Calculated properties

With r2SCAN meta-GGA, we obtain for a La_i^{0} center in La3Ru2Zn9 (C2/m) (periodic cell with 28 atoms) a DOS near E_F (about ±0.4 eV) of 0.624 states/eV per atom.
With r2SCAN meta-GGA, we obtain for LaY5Sb4As2 (P1) a volume per atom of 29.0 A^3/atom.
Calculations on a sheet of Co2AsTe2 (P63/mmc) (4 layers) with r2SCAN+D3(BJ) yield an average nearest-neighbor distance of 2.456 Å, an out-of-plane distance between the outermost atoms of 30.27 Å and a mean layer spacing of 8.343 Å.
With MGGAC, we obtain for TaIrZn2(1 1 0) (F-43m) (film thickness 13.1 Å) a calculated band gap of 0.00 eV.
With GGA-PBEsol, we obtain for a V_Ba^{0} center in Ba3Co4Ge4 (I-43m) (periodic cell with 33 atoms) a DOS near E_F (about ±0.4 eV) of 0.853 states/eV per atom.
Calculations on a W_As center in Ge2As2Te5 (P-3m1) (1-in-8 replacement) with r2SCAN meta-GGA (remark: doubtful: it includes the strain energy of another functional's geometry) yield a substitution energy of 0.87 eV.
Calculations on Bi2Se3 (P21/m) with r2SCAN meta-GGA yield an E_f of -0.43 eV atom⁻¹. Measurements on Bi2Se3 (R-3m) find a formation enthalpy of -145.5 kJ/mol (298.15 K).
Calculations on As substituting for P in BSi2P (I-42d) (1 in 16) with r2SCAN meta-GGA yield a substitution energy of 0.50 eV.
With HSE06 hybrid DFT, we obtain for a Sb_Bi center (site 3 of 3) in BiTeO4 (P1) (1-in-8 replacement) a calculated widest band gap in the vicinity of the Fermi level of 3.383 eV and a calculated highest occupied to lowest unoccupied eigenvalue gap of 3.383 eV.
With HSE06 hybrid DFT, we obtain for Ag5Au3Sn (Imm2) an E_f of -0.06 eV atom⁻¹.
Calculations on the (100) surface of LuCo2Ge2 (I4/mmm) (7.7 Å film) with DFT-LDA yield a work function φ of 4.56 eV.
With r2SCAN meta-GGA, we obtain for a nanosheet of BiSbTe3 (remark: doubtful) an ionization energy of 5.30 eV.
With GGA-PBEsol, we obtain for Ti3O4 (Fmmm) a volume per atom of 9.7 A^3/atom.
With GGA-PBEsol, we obtain for a (100) film of IrSn4 (about 13 Å thick, with Ge for the outermost Sn) a DOS near E_F (about ±0.2 eV) of 0.455 states/eV per atom.
With rev-vdW-DF2, we obtain for a V_Te^{0} center (next to 3 Hf) in a sheet of Hf2TiTe6 (periodic cell with 27 atoms) a DOS near E_F (about ±0.4 eV) of 0.531 states/eV per atom.
Calculations on a Cu_S^{0} center in Cs2Cu2SSe (Amm2) (periodic cell with 36 atoms) with DFT-LDA yield a total magnetic moment per cell of 1 μ_B and a max. atomic spin moment m_s of 0.396 μ_B.
With HSE06 hybrid DFT, we obtain for the (100) surface of Ag7Cu2 (C2/m) (4.3 Å film) (remark: doubtful) a DOS near E_F (about ±0.2 eV) of 0.298 states/eV per atom.
Calculations on a Mg_Ag center in La5Ag2Sb (I4/mcm) (1-in-8 replacement) with HSE12 yield a DOS near E_F (about ±0.4 eV) of 0.796 states/eV per atom.
With N12, we obtain for a Sb_Te center in CdHg2SeTe2 (I-4m2) (1-in-10 replacement) (remark: doubtful) a total magnetic moment per cell of 0.378 μ_B and a max. atomic spin moment m_s of 0.037 μ_B.
With HISS, we obtain for a (0001) slab of NbNi3 (approximately 13 Å thick, with Ta on the outermost Nb sites) a work function φ of 5.12 eV.
Calculations on B2 VRu(1 1 0) (Pm-3m) (film thickness 16.8 Å) with SOGGA yield a work function φ of 4.65 eV.
With rVV10, we obtain for an In_Pt center (site 2 of 2) in TiPt2S5Se (P3m1) (In doping level: 12.5%) a DOS near E_F (about ±0.4 eV) of 0.297 states/eV per atom.
Calculations on LaPtAuAl2(1 0 0) (P4/nmm) (film thickness 8.7 Å) with r2SCAN meta-GGA yield an average nearest-neighbor distance of 2.650 Å, an extent of the slab's atomic coordinates along the surface normal of 6.928 Å and a minimum atomic pair distance r_min of 2.485 Å.
Calculations on Pb3SeTe2(0 1 0) (Pmmn) (film thickness 9.5 Å) with HSE06 hybrid DFT yield an average nearest-neighbor distance of 3.041 Å, an extent of the slab's atomic coordinates along the surface normal of 6.443 Å and a minimum atomic pair distance r_min of 2.928 Å.
With r2SCAN+rVV10, we obtain for a neutral Se vacancy (site 3 of 5) in WMo3Se5Te3 (Pm) (24-atom cell) an average nearest-neighbor outward relaxation at the defect site of -0.053 Å and a greatest distance moved by any host atom of 0.071 Å.
With sX-LDA, we obtain for a sheet of WSSe (Pnnm) (1 layer) an ionization energy of 5.86 eV.
With GGA-PBEsol, we obtain for CsRb3RhO4 (Cm) a magnetic moment per atom of 0.33 μB/atom.
With r2SCAN meta-GGA, we obtain for Sn substituting for Zr in Hf4ZrC4N (R3m) (1 in 4) a length of lattice vector a of 3.280 Å, a cell length c of 40.16 Å, a mean dopant-site bond length (CN = 6) of 2.338 Å and a volume change per atom of 0.259 %.
Calculations on a nanosheet of BiSbSeTe2 (Cm) (2-layer stack) with HISS yield a calculated E_g^dir of 0.972 eV and a hole eff. mass (directional harmonic avg.) of 0.597 m₀.
With GGA-PBEsol, we obtain for a Ba_Rb center in Rb2PdAgF6 (I4/mmm) (1-in-6 replacement) a DOS near E_F (about ±0.4 eV) of 0.314 states/eV per atom.
Calculations on Ni3Ge4 (C2/m) with r2SCAN meta-GGA yield a minimum atomic pair distance r_min of 2.341 Å.
With EAM (force field), we obtain for TaWCo4(10-10) (P-3m1) (film thickness 12.1 Å) a surface formation energy of 2.46 J m-2.